First-principles data

| Crystal | Case | Theory | Remark | Result |
|---|---|---|---|---|
| gallium zinc oxide (amorphous, 5 Ga per 1 Zn) | Ga atom (bonded to 4 O; 3.42 Å from the defect) at interstitial H (charge +1; as a hydroxyl; nearest metals Ga at 2.5 Å, Ga at 2.5 Å, Ga at 2.8 Å, Zn at 3.1 Å and Zn at 3.3 Å) | LAK on r²SCAN geometries | such values missed their lab check; a learned potential made the glass | ⁷¹Ga QCC (C_Q) 20.7 MHz |
| indium gallium oxide (amorphous, 1 In per 5 Ga) | Ga atom (bonded to 4 O; to 5 O without the defect; 3.96 Å from the defect) at an O vacancy holding one H (charge -1; as H on metal; the missing O was bonded to 1 In and 2 Ga; nearest metals Ga at 1.3 Å, Ga at 2.0 Å, In at 2.2 Å, Ga at 3.5 Å and Ga at 3.6 Å) | HSE06 on r²SCAN geometries | such values missed their lab check; a learned potential made the glass; metals trap two of the electrons, and in HSE06 such forms are almost never as stable as charge +1; the sign means little, as η is near 1 | ⁷¹Ga QCC (C_Q) -18.5 MHz |
| Ga$_{2}$O$_{3}$ in the amorphous state | Ga atom (bonded to 5 O; to 6 O without the defect; 2.18 Å from the defect) at an O vacancy (charge 0; the missing O was bonded to 4 Ga; nearest metals Ga at 1.2 Å, Ga at 1.7 Å, Ga at 2.2 Å, Ga at 2.5 Å and Ga at 3.5 Å) | LAK on r²SCAN geometries | such values missed their lab check; a learned potential made the glass | ⁷¹Ga QCC (C_Q) -17.1 MHz |
| amorphous In-Ga-Zn oxide (In:Ga:Zn = 1:4:1) | Ga atom (bonded to 5 O; 3.78 Å from the defect) at an O vacancy holding one H (charge -1; as H on metal; the missing O was bonded to 1 In, 1 Ga and 1 Zn; nearest metals Ga at 1.7 Å, In at 2.0 Å, Zn at 2.2 Å, Ga at 3.2 Å and Ga at 3.7 Å) | r2SCAN meta-GGA | such values missed their lab check; a learned potential made the glass; metals trap two of the electrons, and in HSE06 such forms are almost never as stable as charge +1 | ⁷¹Ga QCC (C_Q) 10.4 MHz; η$_{Q}$ 0.73 |
| indium gallium oxide (amorphous, 1 In per 2 Ga) | Ga atom (bonded to 4 O; to 5 O without the defect; 3.98 Å from the defect) at an O vacancy (charge 0; the missing O was bonded to 1 In and 2 Ga; nearest metals Ga at 1.7 Å, In at 1.8 Å, Ga at 2.4 Å, Ga at 3.4 Å and Ga at 3.4 Å) | LAK on r²SCAN geometries | such values missed their lab check; a learned potential made the glass; it may ionize in a larger cell | ⁷¹Ga QCC (C_Q) -26.0 MHz |
| gallium zinc oxide (amorphous, 2 Ga per 1 Zn) | Ga atom (bonded to 4 O; 3.09 Å from the defect) at an O vacancy (charge +2; the missing O was bonded to 2 Ga and 1 Zn; nearest metals Ga at 2.0 Å, Ga at 2.3 Å, Zn at 2.5 Å, Ga at 3.1 Å and Ga at 3.4 Å) | LAK on r²SCAN geometries | such values missed their lab check; a learned potential made the glass; includes a lasting rearrangement of the glass; the sign means little, as η is near 1 | ⁷¹Ga QCC (C_Q) -9.0 MHz |